the reaction Ru(CH2CHCH2)2(cod)* → Ru(CH2CHCH2)(CH2CCH2)(cod)* + H* on Ru(0001) (cod: 1,5-cyclooctadiene) was studied in optB88-vdW//rev-vdW-DF2 (remark: this method puts whole depositions too far uphill; a bond is so stretched that an adsorbate may be little more than its pieces), where its reaction energy (each species adsorbed separately) equals -1.65 eV.

Within PBE0-D3(BJ) on r²SCAN+rVV10 geometries, the reaction Si-N + HF → Si-F + H-N of one molecule with one Si-N bond in amorphous SiOCN network in which 11% of the atoms are hydrogen (simulation cell Si$_{40}$O$_{40}$N$_{18}$C$_{10}$H$_{14}$) (one typical site, r(Si–N) = 1.72 Å, CN of attacked Si = 2 O + 2 N, CN of leaving N = 3 Si, θ(Si–N–Si) = 122°, 127° from the reacting bond) (remark: barely checked against measurements; the glass is a bond-switching model; probably about 0.2 eV too low, to judge by coupled cluster on molecules; the attacked bond doesn't fully break) is found to have a transition-state energy (relative to the free gas and the empty glass) of 1.11 eV and an activation barrier (from the molecule's lowest state beside the bond) of 1.41 eV.

Within PBEsol + non-self-consistent spin-orbit coupling on rescaled r²SCAN geometries, an unsupported (110) film with a thickness of 1.09 nm, made of iridium in Fm$\bar{3}$m (8-atomic-layer slab, ordered O adsorption on the top side at a coverage of 9.5 × 10¹⁴ atoms/cm²) is found to have a density of states at the Fermi level (per atom of the conductor) of 1.30 states/(eV atom).

Within HSE06 + Boltzmann transport with a constant mean free path, Ca2Cu in Pnma (r2SCAN structure, axes b < a < c) (remark: the same calculation in r2SCAN missed its lab check; without dispersion, so weakly bound layers or chains may lie too far apart) is found to have an ordinary weak-field Hall coefficient at 295 K (negative if electron-like) (field along a) of -0.817 ×10⁻¹⁰ m³/C, an ordinary weak-field Hall coefficient at 295 K (negative if electron-like) (field along b) of 3.73 ×10⁻¹⁰ m³/C, an ordinary weak-field Hall coefficient at 295 K (negative if electron-like) (field along c) of 0.420 ×10⁻¹⁰ m³/C and an ordinary weak-field Hall coefficient at 295 K (negative if electron-like) (averaged over directions) of 1.11 ×10⁻¹⁰ m³/C.

A defect pair of a Zr-for-Hf substitution and an O vacancy in monoclinic hafnium(IV) oxide (O site type: 3 × Hf at mean 2.08 Å, spin polarization 0 μB at q = +2 and 1 μB at q = +1) was studied in HSE06, where its mass-weighted displacement ΔQ between the charge states (+2/+1) equals 3.23 amu^½ Å and its largest displacement of an atom between the charge states (+2/+1) equals 0.21 Å.

Within rev-vdW-DF2, H$_2$(a) → 2 H(a) over Pt(111) (remark: not checked against measurements) is found to have a reaction energy (each species adsorbed separately) of -0.86 eV.

Within r²SCAN, C in Fd-3m (in shear on (111) along [1-10], other stresses relaxed) (remark: on a coarse k-mesh that may miss the band edges) is found to have a band gap (at r2SCAN's highest stress) of 0.00 eV.

the reaction Mo(C6H6)2* → Mo(cyclo[CCHCHCHCHCH])(C6H6)* + H* on Mo/N-terminated β-Mo2N(001) was studied in harmonic transition-state theory on RPBE//rev-vdW-DF2 (remark: the reactant is unbound in this method, so this means little), where its log10 of the forward rate constant in s⁻¹ (200 °C) equals 10.4, its log10 of the forward rate constant in s⁻¹ (300 °C) equals 10.9 and its log10 of the forward rate constant in s⁻¹ (400 °C) equals 11.2.

Within harmonic transition-state theory on r²SCAN+rVV10//rev-vdW-DF2, the reaction Ni(CH2CHCH2)(Cp)* → Ni(CH2CHCH2)* + (Cp)* on Ni(111) (remark: the same calculation in rev-vdW-DF2 missed its lab check on barriers; the saddle is mainly another motion than the bond's breaking) is found to have a log10 of the forward rate constant in s⁻¹ (200 °C) of 7.5, a log10 of the forward rate constant in s⁻¹ (300 °C) of 8.3, a log10 of the forward rate constant in s⁻¹ (400 °C) of 8.9, a log10 of the backward rate constant in s⁻¹ (300 °C, per site at unit coverages) of -4.7 and a log10 of the reaction probability per collision from the gas (300 °C) of 0.0.

face-centered cubic Cu(111) coated with a thin melt-quenched TiN film (surface cell of 89 Å², layer of 43 atoms/nm², ensemble average over 2 samples) was studied in r²SCAN (remark: not checked against measurements; a learned potential made the layer; so thin a layer can crystallize, which makes the result depend on the cell), where its fraction of reflected electrons that keep their in-plane wavevector equals 0.30 and its fraction of electrons reflected into another band equals 0.00.

Within r²SCAN+rVV10, a free-standing (011) slab of monoclinic (P21/c) Hf$_{0.5}$Zr$_{0.5}$O$_2$ with 8 cation layers (interleaved Hf and Zr planes, both faces modified with 1 NH-for-O replacement(s) each per 38 Å² cell) (remark: not checked against measurements; sensitive to the arrangement of H) is found to have a mean bond length in cation layer 7 (counted from the face with the higher vacuum level) of 2.130 Å and a mean bond length in cation layer 8 (counted from the face with the higher vacuum level) of 2.084 Å.

gaseous PF2Br (name: bromodifluorophosphine) was studied in B2GP-PLYP-D3(BJ)//ωB97X-D3(BJ) (remark: not checked against measurements), where its adiabatic ionization energy equals 10.31 eV, its adiabatic electron affinity equals 0.93 eV and its anion vertical detachment energy equals 3.52 eV.

A Ru-for-B substitution in zinc-blende boron nitride (BTE-RTA, T = 300 K, q = +1, n$_{def}$ = 1e20 cm⁻³, carrier-phonon scattering not included) was studied in r²SCAN + T-matrix and Boltzmann transport (remark: this method missed its lab check on dopants that give free carriers; the defect's scattering is probably a little low), where its phonon frequency (below which 50% of the heat is carried) equals 12 THz and its phonon mean free path (below which 50% of the heat is carried) equals 100 nm.

Within DD-PBE0 on HSE06 geometries, a Co substitutional in c-elemental silicon (charge -2, spin 3/2, about Td symmetry, nucleus: Si with 4 Si at 2.36 Å, 5.44 Å from the atom with the most spin, mean of 6 alike) (remark: sensitive to the k-mesh; the isotropic part lacks core polarization) is found to have an isotropic ²⁹Si hyperfine coupling a of -0.48 MHz and an axial ²⁹Si hyperfine coupling b (A∥ = a + 2b) of -0.08 MHz.

An O atom (bonded to 2 In and 1 Ga; 3.72 Å from the defect) at an O vacancy (charge 0; the missing O was bonded to 1 In, 1 Ga and 1 Zn; nearest metals Ga at 1.4 Å, Zn at 2.0 Å, In at 2.0 Å, In at 3.3 Å and Zn at 3.4 Å) in amorphous 2:3:1 indium-gallium-zinc oxide was studied in HSE06 on r²SCAN geometries (remark: such values missed their lab check; a learned potential made the glass), where its quadrupole coupling C_Q of ¹⁷O equals 4.93 MHz.

An O vacancy (charge +1) in non-crystalline In-Ga oxide of metal composition In:Ga = 2:1 was studied in LAK on r²SCAN geometries (remark: not checked against measurements; a learned potential made the glass; such forms are almost never the stable ones; most sites may ionize in a larger cell; some sites aren't minima in HSE06), where its standard deviation of the whole ESR pattern from In, Ga and H hyperfine splittings (mean over 15 sites) equals 202.1 mT, its standard deviation of the whole ESR pattern from In, Ga and H hyperfine splittings (lowest of 15 sites) equals 66.5 mT, its standard deviation of the whole ESR pattern from In, Ga and H hyperfine splittings (highest of 15 sites) equals 437.5 mT and its scatter (1σ) of the standard deviation of the whole ESR pattern from In, Ga and H hyperfine splittings (over 15 sites) equals 113.1 mT.

Within r²SCAN, wurtzite Al$_{0.75}$Sc$_{0.25}$N doped with 12.5% Y on the cation sites (single-domain, fully relaxed Al$_{30}$Sc$_{12}$Y$_6$N$_{48}$ supercell, one special quasi-random structure) (remark: not checked against measurements) is found to have an elastic constant C11 of 276 GPa, an elastic constant C12 of 144 GPa, an elastic constant C13 of 126 GPa, an elastic constant C33 of 205 GPa and an elastic constant C44 of 95 GPa.

Within r²SCAN+rVV10, Co_4 on NH-terminated TiN(111), NH filling every site of the next N layer (minimum-energy configuration found, non-reacted with the surface) (remark: this method missed its lab check; an idealized termination) is found to have a binding energy per atom against isolated adatoms (positive if bound) of 0.20 eV, an energy to detach one atom as an isolated adatom of -0.23 eV and a binding energy per atom against free atoms (positive if bound) of 3.23 eV.

Within RPBE//rev-vdW-DF2, cyclo[C(CH3)(SiH3)CHCHCHCH] adsorbed on Sc/Si-terminated ScSi(010) (axes c < a < b) (remark: the same calculation in rev-vdW-DF2 missed its lab check on binding energies; the program warned about an electronic state) is found to have a harmonic free energy of adsorption at 10 Pa (200 °C) of 0.61 eV, a harmonic free energy of adsorption at 10 Pa (300 °C) of 0.91 eV and a harmonic free energy of adsorption at 10 Pa (400 °C) of 1.20 eV.

The reaction GeH4(g) → GeH3* + H* (dissociative adsorption) at the two atoms of one dimer (bare Si and bare Si) on clean Si(001)-2×1 with a single P atom immediately beneath the site (lateral cell area of 2.36 nm²) was studied in RPBE//r²SCAN+rVV10 (remark: not checked against measurements), where its adsorption energy before reaction (negative if bound) equals 0.03 eV and its reaction energy (from the separated reactants to the product) equals -1.82 eV.

Within HSE06 on r²SCAN geometries, an In atom (bonded to 5 O at 2.08 to 2.19 Å) in amorphous InGaZnO$_4$ generated with a cooling rate of 3 K/ps (pristine, quenched model 2) (remark: such values missed their lab check, which had only other elements; a learned potential made the glass) is found to have a quadrupole coupling C_Q of ¹¹⁵In of -146 MHz.

Within harmonic transition-state theory on RPBE//rev-vdW-DF2, the surface reaction SiCl$_3$I(a) → SiCl$_3$(a) + I(a) on the Si termination of TiSi(210) (unit cell axes b < c < a) is found to have a log10 of the forward rate constant in s⁻¹ (200 °C) of 8.6, a log10 of the forward rate constant in s⁻¹ (300 °C) of 9.3, a log10 of the forward rate constant in s⁻¹ (400 °C) of 9.8, a log10 of the backward rate constant in s⁻¹ (300 °C, per site at unit coverages) of -0.2 and a log10 of the reaction probability per collision from the gas (300 °C) of -7.9.

Within r²SCAN, an O atom (of a hydroxyl; neighbours Zn at 1.98 Å (which has 5 O), Zn at 1.99 Å (4 O); H at 0.973 Å; 0.97 Å from the defect) at interstitial H (charge -1; as a hydroxyl; nearest metals Zn at 2.2 Å, Zn at 2.4 Å, Zn at 2.4 Å, Ga at 2.6 Å and In at 2.9 Å) in amorphous In-Ga-Zn oxide (In:Ga:Zn = 1:1:4) (remark: such values missed their lab check; a learned potential made the glass; it may ionize in a larger cell; metals trap two of the electrons, and in HSE06 such forms are almost never as stable as charge +1) is found to have a quadrupole coupling C_Q of ¹⁷O of -5.63 MHz and a field-gradient asymmetry η of 0.75.

Within transition-state theory on HSE06-D3(BJ)//r²SCAN+rVV10, the reaction O-SiMe2(NMe2)* + NH2 → O-SiMe2(NMeCH2)* + NH3 (hydrogen abstraction by a radical; following O-H* + SiMe2(NMe2)2 → O-SiMe2(NMe2)* + HNMe2; the grafted Si is bonded to one O of the surface) on α-cristobalite SiO$_2$(101) with single silanols (one OH per surface Si) at 4.9 per nm² (lateral cell area of 1.63 nm²) (remark: not checked against measurements; depends on whether the radical takes a hydrogen bond) is found to have a log10 of the rate of crossing the barrier in s⁻¹ (from the gas at 1 Torr, per free site, 100 °C) of 3.0, a log10 of the rate of crossing the barrier in s⁻¹ (from the gas at 1 Torr, per free site, 200 °C) of 3.0, a log10 of the rate of crossing the barrier in s⁻¹ (from the gas at 1 Torr, per free site, 300 °C) of 3.1 and a log10 of the rate of crossing the barrier in s⁻¹ (from the gas at 1 Torr, per free site, 400 °C) of 3.2.

Within r²SCAN + Boltzmann transport with a constant mean free path, Zr7As4 in C2/m (r2SCAN structure, axes b < c < a) (remark: this method missed its lab check; the bands' parts of the mean Hall coefficient nearly cancel, so unequal scattering could change even its sign; so anisotropic that a polycrystal's value can lie far from the mean) is found to have an apparent carrier density from the size of the mean Hall coefficient at 295 K of 4.30 ×10²² cm⁻³ and a Hall mobility at 295 K per nm of mean free path of 0.509 cm²/(V s).

Dicarbonyl(methylcyclopentadienyl)(nitrosyl)molybdenum adsorbed on a full inhibitor layer of acetylacetone (enol) (bound by Hacac → C5H7O2* + ½ H2; 2.7 per nm²), less one molecule per cell, on clean W(110) surface (slab cell with a surface area of 1.48 nm²) was studied in rev-vdW-DF2//r²SCAN+rVV10 (remark: not checked against measurements; the adsorbed molecule has taken so much charge that it has all but reacted), where its molecular adsorption energy (negative if bound) equals -5.83 eV.

Within scalar-relativistic r²SCAN, an isolated pair of neutral Li and Al atoms (lowest electronic state found, spin-unrestricted) is found to have a net number of unpaired spins (0.25 Å apart) of 2, a net number of unpaired spins (0.3 Å apart) of 2, a net number of unpaired spins (0.35 Å apart) of 2, a net number of unpaired spins (0.4 Å apart) of 2, a net number of unpaired spins (0.45 Å apart) of 2 and a net number of unpaired spins (0.5 Å apart) of 2.

Within rev-vdW-DF2, the reaction SiH2I* → SiH2* + I* on Cu(111) (remark: not checked against measurements) is found to have a reaction energy (each species adsorbed separately) of -0.18 eV.

Within r²SCAN, a Ga atom (bonded to 4 O; to 5 O without the defect; 2.26 Å from the defect) at an O vacancy (charge +2; the missing O was bonded to 2 In and 1 Ga; nearest metals In at 2.0 Å, In at 2.2 Å, Ga at 2.3 Å, In at 3.6 Å and Zn at 3.8 Å) in amorphous 10:1:1 indium-gallium-zinc oxide (remark: such values missed their lab check; a learned potential made the glass; includes a lasting rearrangement of the glass) is found to have a quadrupole coupling C_Q of ⁷¹Ga of -13.0 MHz and a field-gradient asymmetry η of 0.81.

the Σ11 (113)[1-10] symmetric tilt grain boundary in rock-salt TiC was studied in PBEsol (remark: not checked against measurements), where its work of separation equals 5.11 J/m².

Within rev-vdW-DF2, a 5-layer stack of MoS2 in AbA BcB CaC AcA BaB stacking (site letters run upward through the stack, cations lowercase and anions uppercase) (remark: not checked against measurements) is found to have a mean electrostatic potential at layer 2's atoms minus layer 1's (from the bottom) of -52.8 mV, a mean electrostatic potential at layer 3's atoms minus layer 2's (from the bottom) of -63.1 mV, a mean electrostatic potential at layer 4's atoms minus layer 3's (from the bottom) of -0.1 mV and a mean electrostatic potential at layer 5's atoms minus layer 4's (from the bottom) of 53.0 mV.

the gas-phase reaction GeMe2(OMe)2 → GeMe(OMe)2 + Me was studied in a collision-limit estimate on ωB97M-V//PBE0-D3(BJ) (remark: not checked against measurements), where its log10 of an upper bound on the high-pressure rate constant in s⁻¹ (200 °C) equals -18.4, its log10 of an upper bound on the high-pressure rate constant in s⁻¹ (300 °C) equals -11.9 and its log10 of an upper bound on the high-pressure rate constant in s⁻¹ (400 °C) equals -7.3.